{"compound": "SnNi", "space_group": "P6_3/mmc, No. 194", "method": "optB86b-vdW", "mean density of states in a window of roughly ±0.2 eV centred on EF [states/eV per atom]": 0.545, "average electron speed at the Fermi level [10⁵ m/s]": 6.761}
{"compound": "AuSr2", "space_group": "Fm-3m, No. 225", "method": "MS2", "mean density of states in a window of roughly ±0.2 eV centred on EF [states/eV per atom]": 1.050, "average electron speed at the Fermi level [10⁵ m/s]": 3.586}
{"compound": "InB3Sb4", "space_group": "P-4m2", "method": "LDA+SOC", "mean density of states in a window of roughly ±0.2 eV centred on EF [states/eV per atom]": 0.134}
{"compound": "Cu5Ge", "space_group": "Cmmm", "system": "on the lattice of Cu5Si", "method": "r²SCAN", "mean density of states in a window of roughly ±0.2 eV centred on EF [states/eV per atom]": 0.289}
{"compound": "AlPdPt2", "space_group": "Fmmm, No. 69", "method": "LAK", "mean density of states in a window of roughly ±0.2 eV centred on EF [states/eV per atom]": 0.506}
{"compound": "TiWN", "space_group": "Imma", "method": "r²SCAN", "mean density of states in a window of roughly ±0.2 eV centred on EF [states/eV per atom]": 0.485, "orientationally averaged unscreened plasma frequency [eV]": 4.098, "orientation-averaged ρλ product [10⁻¹⁶ Ω m²]": 12.85}
{"compound": "Fe2Sr2OSe2F2", "space_group": "I4/mmm, No. 139", "method": "r²SCAN", "remark": "doubtful: two programs disagree under PBEsol", "mean density of states in a window of roughly ±0.2 eV centred on EF [states/eV per atom]": 0.231, "spin polarization near the Fermi level [%]": -99.98}
{"compound": "CdPd3", "space_group": "Pmm2, No. 25", "method": "HSEsol+SOC", "mean density of states in a window of roughly ±0.2 eV centred on EF [states/eV per atom]": 0.381, "average electron speed at the Fermi level [10⁵ m/s]": 5.043}